{"formula": "ScAl3C3 (10-10) on InGaN2 (010) [wurtzite (10-10)]", "xc": "r²SCAN+rVV10", "work of separation (WoS) [J/m^2]": 1.92, "shortest film–substrate distance [angstrom]": 1.90, "interface dipole potential [eV]": -0.12}
{"formula": "lithium niobate-structured lithium tantalate (10−10)–magnesium (0001) interface", "xc": "r²SCAN+rVV10", "remark": "this method failed its lab check", "interfacial cleavage energy [J/m^2]": 1.11, "Wad (capped at 2γ_metal) [J/m^2]": 1.11, "Young contact angle θY [deg]": 48}
{"formula": "dysprosium dihydride (111) on LaCu2 (0001)", "xc": "r²SCAN+rVV10", "work of separation (WoS) [J/m^2]": 1.91, "shortest film–substrate distance [angstrom]": 1.70, "interfacial contact potential [eV]": -1.41}
{"formula": "rutile-structured osmium dioxide (110)–palladium (001) interface", "xc": "r²SCAN+rVV10", "interfacial cleavage energy [J/m^2]": 2.11, "Wad (capped at 2γ_metal) [J/m^2]": 2.11, "Young contact angle θY [deg]": 90, "film–substrate separation [angstrom]": 1.53}
{"formula": "Sr3BiN (110) on erbium oxyselenide (01-11)", "xc": "r²SCAN+rVV10", "work of separation (WoS) [J/m^2]": 0.43, "shortest film–substrate distance [angstrom]": 2.57, "interface dipole potential [eV]": -0.69}
{"formula": "P-6m2 InSe(0001) on R-3m Sr2NI(0001)", "xc": "r²SCAN+rVV10", "work of separation (WoS) [J/m^2]": 0.15, "shortest film–substrate distance [angstrom]": 3.99, "interface dipole potential [eV]": 0.14}
{"formula": "Pm-3m HoHg(110) on Cmcm NiB(111)", "xc": "r²SCAN+rVV10", "work of separation (WoS) [J/m^2]": 3.09, "shortest film–substrate distance [angstrom]": 2.36, "interfacial contact potential [eV]": -1.60}
{"formula": "C2/c Ba2ZnO3(001) on F-43m AlP(110)", "xc": "r²SCAN+rVV10", "work of separation (WoS) [J/m^2]": 1.73, "shortest film–substrate distance [angstrom]": 1.77, "interface dipole potential [eV]": -2.25}
{"formula": "C2 BaTi2O5(10-1) on P-4m2 AlGaAs2(100) [zincblende (110)]", "xc": "r²SCAN+rVV10", "work of separation (WoS) [J/m^2]": 1.33, "shortest film–substrate distance [angstrom]": 1.81, "interface dipole potential [eV]": -0.91}
{"formula": "anti-CdI2-structured tantalum hemicarbide (01−11)–copper (111) interface", "xc": "r²SCAN+rVV10", "interfacial cleavage energy [J/m^2]": 3.29, "Wad (capped at 2γ_metal) [J/m^2]": 3.29, "Young contact angle θY [deg]": 39, "film–substrate separation [angstrom]": 2.10}
{"formula": "scandium monogermanide (111) on zirconium diselenide (0001)", "xc": "r²SCAN+rVV10", "remark": "this method failed a lab check: work of separation", "work of separation (WoS) [J/m^2]": 0.72}
{"formula": "germanium disulfide (001) on selenium (10-10)", "xc": "r²SCAN+rVV10", "work of separation (WoS) [J/m^2]": 0.20, "shortest film–substrate distance [angstrom]": 3.30, "interface dipole potential [eV]": -0.03}
{"formula": "thulium oxyiodide (001) on barium molybdate (001)", "xc": "r²SCAN+rVV10", "work of separation (WoS) [J/m^2]": 0.32, "shortest film–substrate distance [angstrom]": 3.37, "interface dipole potential [eV]": -0.20}
{"formula": "anti-anatase-structured dimolybdenum nitride (001)–nickel (001) interface", "xc": "r²SCAN+rVV10", "remark": "this method failed its lab check", "interfacial cleavage energy [J/m^2]": 3.93, "Wad (capped at 2γ_metal) [J/m^2]": 3.93, "Young contact angle θY [deg]": 70}
{"formula": "Ia-3 Y2O3(110) on Fm-3m ZrO2(110)", "xc": "r²SCAN+rVV10", "work of separation (WoS) [J/m^2]": 3.21, "shortest film–substrate distance [angstrom]": 2.10, "interface dipole potential [eV]": -1.04}
{"formula": "tetragonal barium titanate (110) on bismuth ferrite (11-20)", "xc": "r²SCAN+rVV10", "work of separation (WoS) [J/m^2]": 2.63, "shortest film–substrate distance [angstrom]": 1.93, "interface dipole potential [eV]": -0.84}
{"formula": "Hf-terminated orthorhombic perovskite-structured strontium hafnate (101)–ruthenium aluminide (110) interface", "xc": "r²SCAN+rVV10", "remark": "this method failed a lab check: a work of adhesion's change between two substrates", "interfacial cleavage energy [J/m^2]": 1.68, "Wad (capped at 2γ_metal) [J/m^2]": 1.68, "Young contact angle θY [deg]": 112}
{"formula": "TmIn3 (111) on thorium(IV) nitride (0001)", "xc": "r²SCAN+rVV10", "remark": "this method failed a lab check: work of separation", "work of separation (WoS) [J/m^2]": 1.28}
{"formula": "wolframite-structured magnesium tungstate (010)–lead (111) interface", "xc": "r²SCAN+rVV10", "remark": "this method failed a lab check: a work of adhesion's change between two substrates", "interfacial cleavage energy [J/m^2]": 0.37, "Wad (capped at 2γ_metal) [J/m^2]": 0.37, "Young contact angle θY [deg]": 101}
{"formula": "P-1 CaGe2O5(010) on P4/nmm SnO(001)", "xc": "r²SCAN+rVV10", "work of separation (WoS) [J/m^2]": 0.47, "shortest film–substrate distance [angstrom]": 2.28, "interface dipole potential [eV]": -0.06}
{"formula": "ditantalum nitride (10-10) on AgYTe2 (001)", "xc": "r²SCAN+rVV10", "remark": "this method failed a lab check: work of separation", "work of separation (WoS) [J/m^2]": 2.03}
{"formula": "copper aluminum diselenide (110) on magnesium germanium phosphide (110)", "xc": "r²SCAN+rVV10", "interfacial separation energy per unit area [J/m^2]": 1.57, "shortest cross-interface distance d_min [angstrom]": 2.22, "interface dipole energy [eV]": 0.21}
{"formula": "copper germanide (100) on rhombohedral indium monoselenide (0001)", "xc": "r²SCAN+rVV10", "remark": "this method failed a lab check: work of separation", "work of separation (WoS) [J/m^2]": 0.41}
{"formula": "AlGaN2 (100) [wurtzite (11-20)] on bismuth niobate (010)", "xc": "r²SCAN+rVV10", "work of separation (WoS) [J/m^2]": 1.66, "shortest film–substrate distance [angstrom]": 1.88, "interface dipole potential [eV]": 2.20}
{"formula": "TmMg (111) on Ba5Sb4 (201)", "xc": "r²SCAN+rVV10", "remark": "this method failed a lab check: work of separation", "work of separation (WoS) [J/m^2]": 1.60}
{"formula": "tetragonal yttrium disilicide (103) on AlGaN2 (100) [wurtzite (11-20)]", "xc": "r²SCAN+rVV10", "remark": "this method failed a lab check: work of separation", "work of separation (WoS) [J/m^2]": 1.71}
{"formula": "tin (100) on manganese(II) fluoride (101)", "xc": "r²SCAN+rVV10", "remark": "this method failed a lab check: work of separation", "work of separation (WoS) [J/m^2]": 0.39}
{"formula": "Ni3Ge (110) on zinc selenide (110)", "xc": "r²SCAN+rVV10", "remark": "this method failed a lab check: work of separation", "work of separation (WoS) [J/m^2]": 2.00}
{"formula": "Fm-3m NdS(100) on P63mc CuI(10-10)", "xc": "r²SCAN+rVV10", "remark": "this method failed a lab check: work of separation", "work of separation (WoS) [J/m^2]": 0.57}
{"formula": "PaIr3 (110) on NbAu2 (11-20)", "xc": "r²SCAN+rVV10", "work of separation (WoS) [J/m^2]": 4.54, "shortest film–substrate distance [angstrom]": 2.64, "interfacial contact potential [eV]": -0.54}
{"formula": "tin monoxide (001) on distrontium germanide (001)", "xc": "r²SCAN+rVV10", "work of separation (WoS) [J/m^2]": 0.50, "shortest film–substrate distance [angstrom]": 3.34, "interface dipole potential [eV]": 1.29}
{"formula": "orthorhombic perovskite-structured calcium titanate (100)–cobalt (0001) interface", "xc": "r²SCAN+rVV10", "remark": "this method failed a lab check: a work of adhesion's change between two substrates", "interfacial cleavage energy [J/m^2]": 1.29, "Wad (capped at 2γ_metal) [J/m^2]": 1.29, "Young contact angle θY [deg]": 120}